Calculations on HfTa4W5 (P4/mmm, #123) with r2SCAN yield a density of states within about 0.2 eV of the Fermi level of 0.885 states/eV per atom. Calculations on Tl2Cu3Se4 (Fmmm, #69) with r2SCAN yield a density of states within about 0.2 eV of the Fermi level of 0.628 states/eV per atom. With HSE06+D3(BJ), we obtain for SnPt2S2Se4 (P3m1, #156) (uniaxial ε_[0001] = +1.5%, ε⊥ = 0) a density of states within about 0.2 eV of the Fermi level of 0.046 states/eV per atom, an energy relative to the unstrained cell of 0.516 meV/atom and a uniaxial stress, positive in tension of 0.576 GPa. Calculations on TiRuRhAl (F-43m, #216) (biaxially strained by +2.4% in the (110) plane) with r2SCAN yield a density of states within about 0.2 eV of the Fermi level of 0.065 states/eV per atom, an energy relative to the unstrained cell of 19.69 meV/atom and a mean in-plane stress, positive in tension of 9.346 GPa. With PBEsol+SOC, we obtain for PdPtNiGa (P4/nmm, #129) a density of states within about 0.2 eV of the Fermi level of 0.829 states/eV per atom. Calculations on TaNb2W4Cr (R-3m, #166) with LDA yield a density of states within about 0.2 eV of the Fermi level of 0.546 states/eV per atom. With PBEsol, we obtain for GeCrF6 (R-3m) (on the lattice of GeWF6) a density of states within about 0.2 eV of the Fermi level of 0.321 states/eV per atom, a spin polarisation near the Fermi level of 100 % and a largest spin moment on one atom of 3.374 μB. With r2SCAN+SOC, we obtain for Y2PbC (P6_3/mmc, #194) (lattice fixed to that of Y2SnC) a density of states within about 0.2 eV of the Fermi level of 0.391 states/eV per atom. Calculations on cubic tantalum nitride (P = 5 GPa) with OFR2 yield a density of states within about 0.2 eV of the Fermi level of 0.408 states/eV per atom and a mean Fermi velocity of 9.927 10⁵ m/s. Calculations on tantalum diphosphide (P6/mmm, #191) with vdW-DF-C09 yield a density of states within about 0.2 eV of the Fermi level of 0.640 states/eV per atom and a mean Fermi velocity of 6.980 10⁵ m/s. Calculations on Sc4CSb2 (I4/mmm, #139) with HSE06 yield a density of states within about 0.2 eV of the Fermi level of 0.731 states/eV per atom, a shear modulus (Hill average) of 46.30 GPa, a Young's modulus (Hill average) of 117.7 GPa, an elastic constant C11 of 180.4 GPa, an elastic constant C12 of 27.49 GPa and an elastic constant C13 of 40.61 GPa. Calculations on Al3Cu4 (I4/mmm, #139) (lattice fixed to that of Ti3Cu4) with MS-B86bl yield a density of states within about 0.2 eV of the Fermi level of 0.187 states/eV per atom. With GFN1-xTB (tight binding), we obtain for NbSi3C4 (Amm2, #38) (P = 6 GPa) a density of states within about 0.2 eV of the Fermi level of 0.743 states/eV per atom. Calculations on CoPd5 (C2/m, #12) with MS2 yield a density of states within about 0.2 eV of the Fermi level of 1.101 states/eV per atom, a spin polarisation near the Fermi level of -69.09 % and a largest spin moment on one atom of 2.305 μB. With HSE12s+SOC, we obtain for Nb2SnSe6 (C2/m, #12) a density of states within about 0.2 eV of the Fermi level of 0.401 states/eV per atom. Calculations on In2SbSe (R-3m, #166) with BEEF-vdW yield a density of states within about 0.2 eV of the Fermi level of 0.350 states/eV per atom and a mean Fermi velocity of 8.813 10⁵ m/s. With PBEsol, we obtain for Ta4SnC2Se (P-6m2, #187) (uniaxial ε_[1-100] = +3%, ε⊥ = 0) a density of states within about 0.2 eV of the Fermi level of 0.395 states/eV per atom and a uniaxial stress, positive in tension of 7.896 GPa. With r2SCAN, we obtain for SnGeSi4C4 (Cm, #8) (P = 3 GPa) a density of states within about 0.2 eV of the Fermi level of 0.078 states/eV per atom. With WC, we obtain for YbGa2P2 (P-3m1, #164) a density of states within about 0.2 eV of the Fermi level of 0.366 states/eV per atom. Calculations on L12 trinickel silicide (applied [110]–[001] shear of +1.2%) with PBEsol yield a density of states within about 0.2 eV of the Fermi level of 0.552 states/eV per atom, a mean Fermi velocity of 1.504 10⁵ m/s, an energy relative to the unstrained cell of 0.695 meV/atom and a shear stress of 1.775 GPa. With r2SCAN+rVV10, we obtain for Ga4AlN2As3 (R3m, #160) (P = 10 GPa) a density of states within about 0.2 eV of the Fermi level of 0.058 states/eV per atom. Calculations on Cr2Ta2C3 (C2/m, #12) with r2SCAN+rVV10 yield a density of states within about 0.2 eV of the Fermi level of 0.454 states/eV per atom. With TM, we obtain for Pt4NiCu5 (P4/mmm, #123) a density of states within about 0.2 eV of the Fermi level of 0.973 states/eV per atom, a spin polarisation near the Fermi level of -23.45 % and a largest spin moment on one atom of 0.350 μB. With MS-PBEl, we obtain for MoCrIr6 (P4/mmm, #123) (-3% axial strain in the [100] direction) a density of states within about 0.2 eV of the Fermi level of 0.573 states/eV per atom, a spin polarisation near the Fermi level of 39.26 % and a largest spin moment on one atom of 2.272 μB. Calculations on RhPd3 (Pmmn, #59) with MS-PBEl (remark: doubtful: the run may have ended in a false, metastable or unconverged electronic or spin state) yield a density of states within about 0.2 eV of the Fermi level of 2.134 states/eV per atom and a largest spin moment on one atom of 0.001 μB. With r2SCAN, we obtain for CuNi5Sb2 (I4/mmm, #139) a density of states within about 0.2 eV of the Fermi level of 0.869 states/eV per atom. With vdW-DF3-opt1, we obtain for Mg4AgAl3 (P4/mmm, #123) a density of states within about 0.2 eV of the Fermi level of 0.373 states/eV per atom. Calculations on A15 Nb3In (biaxially strained by +2% in the (001) plane) with SCAN yield a density of states within about 0.2 eV of the Fermi level of 1.421 states/eV per atom. With PBEsol, we obtain for CoV (Pm-3m, #221) (-0.5% axial strain in the [110] direction) a density of states within about 0.2 eV of the Fermi level of 1.085 states/eV per atom, a mean Fermi velocity of 2.570 10⁵ m/s, a spin polarisation near the Fermi level of 67.08 %, a largest spin moment on one atom of 1.175 μB, a magnetocrystalline anisotropy (positive for an easy axis) of -0.001 meV/atom and a magnetocrystalline anisotropy per volume (positive for an easy axis) of -0.010 MJ/m³. With MS2, we obtain for bcc silicon (Im-3m, #229) a density of states within about 0.2 eV of the Fermi level of 0.438 states/eV per atom and a mean Fermi velocity of 18.69 10⁵ m/s. Calculations on ordered Hf2In0.5Ga0.5 (Cmmm, #65) (+2.4% axial strain in the [010] direction) with WC yield a density of states within about 0.2 eV of the Fermi level of 0.429 states/eV per atom. Calculations on Ti2Nb3Ru5 (P4/mmm, #123) with LDA yield a density of states within about 0.2 eV of the Fermi level of 0.945 states/eV per atom.